{"formula": "double perovskite OsCa3O6", "xc": "r2SCAN shifted to the HSE06 gap", "index of refraction at 589 nm": 1.60}
{"formula": "zircon (ZrSiO4)", "case": "nearest-neighbor F_O–F_O pair", "xc": "HSE06", "remark": "the host may rearrange around F_O(-1)", "binding energy Eb (Fermi level at the host's own trapped electron's level, > 0 is attractive) [eV]": -0.47}
{"formula": "I-42d MgGeP2(001) on I-42d ZnSnP2(100)", "xc": "HSE06", "remark": "not checked against measurements", "barrier height for electrons going from ZnSnP2 to MgGeP2 [eV]": 0.07}
{"formula": "PtIrRhV", "sg": "Pmmm", "xc": "r2SCAN with spin–orbit coupling", "magnetocrystalline anisotropy energy per unit volume [MJ/m³]": 0.087, "MAE [meV per magnetic atom]": 0.030}
{"formula": "RhPt2Si", "sg": "Fmmm", "xc": "r2SCAN", "EFG asymmetry (Rh)": 0.05}
{"formula": "TaTi3C4", "sg": "Cmmm", "xc": "r2SCAN", "Ti a-axis RMS displacement at 298 K [Å]": 0.052, "root-mean-square displacement of titanium atoms along b at 298 K [Å]": 0.051, "root-mean-square displacement of titanium along the c axis at 298 K [Å]": 0.052, "Ta a-axis RMS displacement at 298 K [Å]": 0.047, "root-mean-square displacement of tantalum atoms along b at 298 K [Å]": 0.048, "root-mean-square displacement of tantalum along the c axis at 298 K [Å]": 0.046}
{"formula": "ZrSc5C4", "sg": "C2/m", "xc": "r2SCAN", "EFG Vzz (Zr) [×10²¹ V/m²]": -1.33, "EFG asymmetry (Zr)": 0.37}
{"formula": "Sr2Mn2SnO8", "sg": "C2/m", "xc": "r2SCAN+U", "per-axis rms displacement of Sr atoms from equilibrium at 298 K [Å]": 0.075, "per-axis rms displacement of Mn atoms from equilibrium at 298 K [Å]": 0.062, "per-axis rms displacement of Sn atoms from equilibrium at 298 K [Å]": 0.063, "per-axis rms displacement of O atoms from equilibrium at 298 K [Å]": 0.079}